Computed values

When the reaction Ni(Me-amd)2(g) + H2(g) → Ni(s) + 4 HCN(g) + 4 CH4(g) (Me-amd: N,N'-dimethylacetamidinate) is calculated with optB88-vdW//rev-vdW-DF2 (remark: this method missed its lab check, putting depositions too far uphill), the electronic energy of reaction is 2.18 eV, the reaction free energy at 200 °C with each gas at 1 bar is -2.52 eV, the reaction free energy at 300 °C with each gas at 1 bar is -3.40 eV and the reaction free energy at 400 °C with each gas at 1 bar is -4.28 eV.
We ran rev-vdW-DF2 on the conversion of TiF4(g) + 6 SiH3Cl(g) into TiSi2(s) + SiF4(g) + 3 SiCl2(g) + 9 H2(g) (remark: this method missed its lab check, putting depositions too far uphill) and found that its electronic energy of reaction is 2.41 eV, its reaction free energy at 200 °C with each gas at 1 bar is -1.09 eV, its reaction free energy at 300 °C with each gas at 1 bar is -1.74 eV and its reaction free energy at 400 °C with each gas at 1 bar is -2.39 eV.